Calculated properties

amorphous Ga-Zn mixed oxide with a molar Ga-to-Zn ratio of 5:1, Ga atom (neighbours O at 1.82, 1.85 and 1.87 Å; H at 1.55 Å; nearest metal Ga at 3.10 Å; 1.55 Å from the defect) at an O vacancy holding two H (charge 0; as two H on metals; the missing O was bonded to 2 Ga and 2 Zn; nearest metals Zn at 1.8 Å, Ga at 2.0 Å, Ga at 2.1 Å, Zn at 2.3 Å and Ga at 3.3 Å) / r2SCAN ΔSCF (remark: not checked against measurements; a learned potential made the glass) / core-level Ga 2p binding-energy shift (relative to its element's mean in the defect-free film) -0.27 eV
amorphous InGaZnO4, Ga atom (neighbours O at 1.81, 1.86 and 1.88 Å; H at 1.58 Å; nearest metal Ga at 3.17 Å; 1.58 Å from the defect) at an O vacancy holding one H (charge +1; as H on metal; the missing O was bonded to 1 In, 1 Ga and 1 Zn; nearest metals Ga at 1.8 Å, Zn at 2.1 Å, In at 2.4 Å, Zn at 3.0 Å and Ga at 3.5 Å) / LAK ΔSCF on r2SCAN geometries (remark: not checked against measurements; a learned potential made the glass; includes a lasting rearrangement of the glass; without the cell's charged background, about 0.2 eV higher per unit of positive charge) / core-level Ga 2p binding-energy shift (relative to its element's mean in the defect-free film) 0.36 eV